Calculated properties

We ran rev-vdW-DF2 on PbGeBr2Cl2 (P21/m) and found that its calculated band gap E$_g$ is 2.31 eV.

We ran DFT (r2SCAN) on lanthanum(III) phosphate (LaPO$_4$) (I4$_1$/amd) (temperature: 300) and found that its four-phonon contribution to the total scattering rate of heat-carrying phonons at 300 K (BTE, r2SCAN) is 7 % and its thermal-conductivity-weighted median phonon mean free path at 300 K from r2SCAN BTE calculations is 44.6 nm.

We ran DFT (r2SCAN) on Cu$_3$PSe$_3$S (Pmn2$_1$) and found that its ΔH$_f$ is -0.25 eV atom⁻¹.

We ran vdW-DF3-opt2 on LaCdO$_2$I (Cmc2$_1$) and found that its ΔH$_f$ is -2.11 eV atom⁻¹.

We ran a symmetry test for piezoelectricity on dipotassium hexafluorostannate (K$_2$SnF$_6$) (P$\bar{3}$m1) and found that its magnitude of the longitudinal piezoelectric coefficient d$_{33}$ along c is 0.0 pC/N, its maximum electromechanical coupling coefficient k_t² is 0.0 %, its maximum longitudinal piezoelectric strain coefficient is 0.0 pC/N, its highest longitudinal piezoelectric stress constant is 0.00 C m⁻², its highest e$_{31}$,f of a substrate-clamped film is 0.00 C m⁻² and its piezoelectric voltage coefficient g$_{33}$ along the direction of its maximum is 0 mV m/N.

When AcCuSb$_2$ (P4/nmm) is calculated with DFT (r2SCAN), the r2SCAN resistivity of a square wire of width 8 nm at 300 K is 66.8 μΩ·cm.

When LiHfF$_5$ (I$\bar{4}$) is calculated with DFT (r2SCAN), the mass density is 4.77 g/cc.

We ran DFT (r2SCAN) on 3R-ZrCl2 (R3m) and found that its electron DOS mass is 2.75 m_e, its electron effective mass in the lightest direction is 0.82 m_e, its electron effective mass in the heaviest direction is 0.94 m_e, its energy of the next band above the CBM at the same k-point, relative to the CBM is 1.06 eV, its DOS effective mass m$_d$* for holes is 3.33 m_e and its minimum eigenvalue of the hole effective-mass tensor is 0.47 m_e.

We ran DFT (r2SCAN) on dipotassium magnesium dicarbonate (K$_2$Mg(CO$_3$)$_2$) (R$\bar{3}$m) and found that its optical dielectric constant calculated with r2SCAN is 2.47.

We ran rev-vdW-DF2 on PbFCl-type barium hydride chloride and found that its net spin moment is 0.00 Bohr magnetons per atom.

We ran r2SCAN+rVV10 on Pb$_2$HgS$_2$I$_2$ (C2/m) and found that its ΔH$_f$ is -0.58 eV atom⁻¹.

When CsAuH$_3$ (P4$_2$/mnm) is calculated with r2SCAN+rVV10, the ΔH$_f$ is -0.26 eV atom⁻¹.

We ran DFT (r2SCAN) on SrPbO$_2$ (R$\bar{3}$m) and found that its net spin moment is 0.00 Bohr magnetons per atom.

We ran DFT (r2SCAN) on ReBO4 (I41/amd) and found that its mass density is 8.21 g/cc, its decomposition energy (negative if stable) is 313 meV atom⁻¹ and its cohesive energy is 5.93 eV atom⁻¹.

We ran DFT (r2SCAN) on Cd$_2$(SO$_4$)S (I$\bar{4}$2d) and found that its net spin moment is 0.00 Bohr magnetons per atom.

We ran a relaxation time of 10 fs in r2SCAN on ZnInGaS$_4$ (I$\bar{4}$) (temperature: 300, doping: 19) and found that its maximum n-type power factor at 300 K (τ = 10 fs) is 2.0 μW/(cm K²) and its maximum p-type power factor at 300 K (τ = 10 fs) is 26.5 μW/(cm K²).